DFT results

rev-vdW-DF2 predicts that the (110) surface plane of niobium ruthenium germanide (NbRu3Ge2) (space group P4/mmm) (thickness t = 10.6 Å) (remark: doubtful: it includes the strain energy of another functional's geometry) has a surface energy per unit area of 1.79 J/m^2.
DFT-r2SCAN predicts that the intermetallic RhZn8(110) surface (space group I4/mmm) (thickness t = 11.5 Å) (remark: doubtful) has a density of states N(E) averaged over approximately EF ± 0.2 eV of 0.322 states/eV per atom.
DFT-PBEsol predicts that an Ag_Ni center (next to 6 Al and 7 Ni) in intermetallic Ni5Al3 (space group Cmmm) (1 in every 20 substituted) has a ΔE_sub of 1.51 eV.
DFT-HSE06 gives a Ni_Cu center in intermetallic CoCu2Al4 (space group C2/m) (1 in every 10 substituted) a ΔE_sub of -0.79 eV.
DFT-r2SCAN gives a Pb_In center in In2 Mn1 O8 Te1 (space group Cmmm) (1 in every 4 substituted) a total spin moment per cell of 6.926 μ_B and a largest atomic spin magnetic moment of 3.013 μ_B.
rev-vdW-DF2 gives a sheet of N2SI2 (space group P21/c) (2 layers) an ionization potential (IP) of 5.62 eV.
DFT-HSE06 gives Au substituting for Ag in BaAg2F8 (space group I422) (1 in 6) a computed maximum gap around the Fermi energy of 3.501 eV and a computed HOMO-LUMO gap of 3.501 eV.
DFT-HSE06 gives potassium chromium hydride (K3CrH6) (space group Fm-3m) a total magnetic moment per atom of 0.30 Bohr magnetons per atom.
BLYP predicts that the intermetallic PdAg3(100) surface (space group Pmmn) (thickness t = 4.7 Å) has an E_vac − EF of 4.44 eV.
DFT-r2SCAN predicts that a Ca_Eu center in Bi2 Br1 Eu1 O4 (space group P4/mmm) (1 in every 4 substituted) has a density of states N(E) averaged over approximately EF ± 0.4 eV of 0.323 states/eV per atom, a DOS spin polarization near EF of 69.81 %, a total spin moment per cell of 17.02 μ_B and a largest atomic spin magnetic moment of 6.005 μ_B.
DFT-HSE06 gives the (10-11) surface plane of lanthanum carbide (LaC8) (space group P6/mmm) (thickness t = 9.5 Å) an E_vac − EF of 1.74 eV.
DFT-PBEsol predicts that the (10-10) surface plane of BaIrO3 (barium iridate) (space group P6_3mc) (thickness t = 19.8 Å) has a surface energy per unit area of 0.48 J/m^2.
DFT-HSE06 predicts that barium lead niobium oxide (Ba3Pb2Nb4O15) (space group P3m1) has a computed bandgap of 4.19 eV.
r2SCAN+rVV10 gives Ti substituting for In (next to 3 As and 1 P) in In4Ga2PAs5 (space group C2) (1 in 12) a ΔE_sub of 0.00 eV.
DFT-PBEsol gives the (001) surface of Ni (space group Fm-3m) (12.1 Å film) a density of states N(E) averaged over approximately EF ± 0.2 eV of 1.686 states/eV per atom, a DOS spin polarization near EF of -79.09 % and a largest atomic spin magnetic moment of 0.722 μ_B.
optB86b-vdW predicts that intermetallic Ni5GaBi (space group P4/mmm) has a density of states N(E) averaged over approximately EF ± 0.4 eV of 0.743 states/eV per atom.